Calculated properties

a Ru self-adatom on Ru(0001) with 25 at.% In in the outermost layer was studied in DFT-PBEsol (remark: the added element's arrangement is assumed), where its distance to the nearest Ru atom (at its lowest site) equals 2.35 Å, its height above the clean surface's outermost atom (at its lowest site) equals 0.97 Å, its Bader charge (at its lowest site) equals -0.15 e and its magnitude of its Hirshfeld spin moment (at its lowest site) equals 0.00 μB.